r2SCAN+rVV10//rev-vdW-DF2 predicts that AlH2Cl(ads) on Mo(110) (remark: the same calculation in rev-vdW-DF2 missed its lab check; some starts fell apart, so it may be short-lived) has an energy of adsorption (negative = exothermic) of -3.45 eV and an E_form (ref. Al(s), HCl(g), H2(g)) of -3.55 eV. DFT-r2SCAN predicts that Sn in an interstitial position in sinoite (N2OSi2) (in the energetically most favorable arrangement on its migration route) (remark: not checked against measurements) has a ΔV_rel (q = +2, EF = EV) of 6.7 Å³ and a relaxation volume of the defect with charge +2, electron chemical potential at the CBM of 28.0 Å³. DFT-PBEsol gives the band of the antisymmetric Hf-Cl stretch of Cl bonded to Hf (2 modes per cell) at the reacting site after the step HfCl4 → HfCl3* + Cl* on clean Cu(111) surface (simulation cell of 0.9 nm²) (remark: such values missed their lab check in r2SCAN+rVV10; the product may have lower forms) an intensity-weighted band centre (harmonic) of 365 1/cm. HISS gives an O vacancy near the interface of HfO2 on Si(001) (1.0 Å into the amorphous HfO2 from interface 2, the lower (001) face of Si against HfO2, at a site bonded to 1 Hf + 1 Si, Fermi level at the VBM of Si, against O2 molecules) (remark: one site in one model; not checked against measurements) an E^f (q = +1) of 5.20 eV and an E^f (q = 0) of 5.45 eV. PBE0-D3(BJ) gives the gas-phase reaction CoCl2(AsH3) → CoCl2 + AsH3 (remark: this method missed its lab check) a ΔH_diss(298 K) of the bond of 52.2 kJ mol⁻¹ and a ΔS_rxn at 298 K and 1 bar of 108 J/(mol K). r2SCAN-D4//ωB97X-D3(BJ) gives gaseous MoCl5(NMe3)⁻ (triplet, anion of: pentachloro(trimethylamine)molybdenum) (remark: the singlet is spin-contaminated, so the true gap is probably about twice this) a ΔE_elec(singlet − triplet) of 0.39 eV. ωB97M-V//ωB97X-V predicts that gaseous Mo(acac)2(OH)2 (acac: acetylacetonate) (remark: the singlet is spin-contaminated, so the true gap may be twice this) has a singlet energy relative to the triplet of 36.9 kJ mol⁻¹. ωB97M-V/SMD//B3LYP-D4 predicts that the first transition state in the aqueous cleavage of the Al-N bond of [Al(OH)3-NH2]⁻ (a cluster model of AlN in an alkali) by F⁻ (3 further explicit waters, etchant at 1 mol/L, a path on which the metal first binds the new group; at this point: Al-F forms) (remark: continuum solvation is poor at so high a charge) has a Wiberg index of the scissile Al–N bond to the leaving group of 0.32, a partial charge on the central Al from IAO population analysis of 1.39 e, an IAO atomic charge on the departing N atom of -0.79 e and a WBI(Al–F, forming) of 0.19. r2SCAN+rVV10 predicts that the 8-formula-unit CaTiO3 perovskite supercell with 5 Zr substituted for Ti (single SQS, relaxed to zero stress) (remark: not checked against measurements) has an E − 0.375 E(perovskite CaTiO3) − 0.625 E(perovskite CaZrO3) of 72.4 meV per formula unit. HSE06 ΔSCF on r2SCAN geometries gives a Ga atom (with a share of the trapped electrons; neighbours O at 1.85, 1.87 and 1.96 Å; nearest metal In at 2.74 Å; 3.33 Å from the defect) at interstitial H (charge -1; as a hydroxyl; nearest metals In at 2.5 Å, In at 2.7 Å, Zn at 2.7 Å, In at 2.8 Å and Ga at 3.0 Å) in amorphous mixed oxide of indium, gallium and zinc in the atomic proportions 2:1:1 (remark: not checked against measurements; a learned potential made the glass; metals trap two of the electrons, and in HSE06 such forms are almost never as stable as charge +1; includes a lasting rearrangement of the glass; without the cell's charged background, about 0.2 eV higher per unit of positive charge) a gallium 2p core-level binding energy minus its mean value in the film without defects of -0.18 eV. DFT-r2SCAN gives Ti migration by the interstitial mechanism in diamond-cubic Ge in Fd-3m (path: the lowest for long-range travel, charge +1) a barrier height for migration of 1.21 eV. r2SCAN molecular dynamics gives the C primary knock-on atom (PKA) in CSi in F-43m (struck atom coordinated to 4 Si, 184 atoms per cell, 0 K, momentum transfer along [0.17 -1 0.01], 48° off the direction to a bonded atom, C lying 4.3 Å downrange at a lateral offset of 0.7 Å) (remark: not checked against measurements; from the kinematics of one head-on collision with a free atom) a minimum hydrogen ion kinetic energy to reach the recoil threshold for any stable defect of 68.9 eV, a minimum helium ion kinetic energy to reach the recoil threshold for any stable defect of 26.3 eV, a minimum boron ion kinetic energy to reach the recoil threshold for any stable defect of 19.8 eV, a minimum fluorine ion kinetic energy to reach the recoil threshold for any stable defect of 20.8 eV, a minimum argon ion kinetic energy to reach the recoil threshold for any stable defect of 27.7 eV and a minimum arsenic ion kinetic energy to reach the recoil threshold for any stable defect of 41.4 eV. r2SCAN+rVV10 gives (In, Y)-codoped w-AlN with In on 16.7% and Y on 16.7% of cation sites (fully relaxed Al32In8Y8N48 supercell, one special quasi-random structure) a volume/cation of 24.40 Å³, an axial ratio c/a of 1.583 and an average internal parameter u of 0.3851. detailed balance with unit sticking on rev-vdW-DF2 predicts that CH3NCHC(CH2)OH adsorbed on Ni-terminated δ-Ni2Si(100) (axes b < a < c) (remark: this method missed its lab check on binding energies) has a log10(k_des/s⁻¹) at 200 °C of -3.1, a log10(k_des/s⁻¹) at 300 °C of 0.6 and a log10(k_des/s⁻¹) at 400 °C of 3.2. rev-vdW-DF2 predicts that CH2CCHCC adsorbed on Sc/Si-terminated ScSi(010) (axes c < a < b) has a shortest C–Si bond length between adsorbate and surface of 1.91 angstrom, a shortest C–Sc bond length between adsorbate and surface of 2.18 angstrom, a longest C-C bond length in the adsorbate of 1.45 angstrom and a maximum C-H bond length within the adsorbate of 1.11 angstrom. transition-state theory on HSE06-D3(BJ)//r2SCAN+rVV10 predicts that the reaction SnH4(g) + H* → SnH3* + H2(g) (exchange with a surface group; the molecule's Sn atom gives one of its own H atoms to the leaving group, and takes the surface's) at a surface Si atom on Si(001)-(2×1):H (surface supercell of 2.36 nm²) (remark: not checked against measurements) has a log10 k (s⁻¹) for barrier crossing from the adsorbed state, 800 °C of 4.5 and a log10 k (s⁻¹) for barrier crossing from the adsorbed state, 1000 °C of 6.0. PBE0-D3(BJ)/SMD//B3LYP-D4 gives the aqueous cleavage of the Zr-O bond of Zr(OH)3-OZr(OH)3 (a cluster model of ZrO2) by Cl⁻ (3 further explicit waters, etchant at 1 mol/L, a path on which the metal first binds the new group) (remark: this method missed its lab check; the change with temperature is unreliable; the metal has fewer neighbors than in many solids, so may react far more easily than its film; the metal may hold too few waters; ωB97M-V's barriers on metals are below measured ones; forms with a further bridge, which can be much lower, were left out) a log10(k_Eyring/s⁻¹) per bond at 80 °C with 1 mol/L etchant of 6.1. DFT-r2SCAN predicts that a free-standing [100] nanowire (d = 0.44 nm) of AsNb in I41md (wire stoichiometry NbAs2, 3 atoms in the 1D unit cell) (remark: this method missed its lab check on elements' work functions; magnetic here, unlike the bulk, perhaps spuriously) has a workfunction ϕ of 4.35 eV. rev-vdW-DF2 predicts that substitutional Ge at a lattice site 2.2 Å below the stepped Rh(211) surface has a vertical position of Ge above the clean surface's outermost atoms of -2.24 angstrom, a displacement Δr of Ge from its nominal lattice site of 0.02 angstrom, a d_min(Ge–Rh) of 2.57 angstrom, a Bader charge on Ge of 0.55 e and a maximum atomic displacement d_max in the host of 0.05 angstrom. DFT-r2SCAN predicts that one F atom replacing one O atom in amorphous In-Ga oxide (In:Ga atomic ratio 1:2) (O site with Ga–O = 1.78 Å and In–O = 2.05, 2.12 Å before defect formation) (remark: a learned potential made the glass; not checked against measurements; one site in one model; in a larger cell the conduction band may take its electrons; includes a lasting rearrangement of the glass) has a (-/+) level's depth below the conduction band minimum of -0.54 eV. ωB97M-V//r2SCAN+rVV10 gives the etch reaction MnCl2(s) + 2 CH4(g) → Mn(CH3)2(g) + 2 HCl(g) of bulk solid MnCl2 in R-3m (remark: only r2SCAN+rVV10 has a lab check's verdict) an overall reaction energy, normalised to the number of atoms removed of 6.79 eV. r2SCAN with HSE06 band edges predicts that Ce incorporated on the Ta sublattice in B-O5Ta2 (remark: less sure for a partly filled d or f shell; the host's gap is unsure; not checked against measurements) has a (-/+) level relative to the valence band maximum of 0.90 eV, a (-/+) level's depth below the conduction band minimum of 3.84 eV, a (2-/-) level relative to the valence band maximum of 3.85 eV and a (2-/-) level's depth below the conduction band minimum of 0.89 eV. r2SCAN on HSE06 geometries gives a complex of Al incorporated on the Zn sublattice and a vacancy on the Zn sublattice in GaInO4Zn in P2/m (Ga and Zn ordered in rows, charge 0, spin 1/2, about C1 symmetry, nucleus: Al with 5 O at 1.81 to 1.98 Å, part of the defect, 4.08 Å from the atom with the most spin) (remark: this charge is never the stable one) a ²⁷Al quadrupolar coupling constant of 3.36 MHz and an atomic spin population (Voronoi partitioning) of 0.000 electrons. rev-vdW-DF2//r2SCAN+rVV10 predicts that (3-aminopropyl)triethoxysilane adsorbed on amorphous SiO2 with 4.1 Si-CH3 per nm² (molecular adsorbate, areal density 0.69 nm⁻²) (remark: not checked against measurements; one small patch, and a learned potential made the glass) has an adsorption energy, defined as E(adsorbate/surface) − E(surface) − E(free adsorbate) of -0.82 eV.